Calculated properties

| compound | space group | method | remark | result | lab value |
|---|---|---|---|---|---|
| hafnium disilicide | Fm$\bar{3}$m | r2SCAN | - | DOS near E$_{F}$ (about ±0.2 eV) 0.795 states/eV per atom; mean Fermi speed 4.570 10⁵ m/s; energy relative to the Cmcm phase 849.6 meV/atom | - |
| manganese selenide | P6$_{3}$mc | r2SCAN | not the ground state | max. atomic spin moment m$_{s}$ 4.395 μB | - |
| lithium bromide | P6$_{3}$/mmc | PBE | - | total (electronic + ionic) dielectric constant 14.2 | LiBr (Fm-3m): static permittivity 13.25 |
| In$_{5}$SbAs$_{4}$ | Cm | LAK | doubtful: the gap is so narrow that the bands may be crossed or inverted | calculated minimum direct energy gap 0.079 eV | - |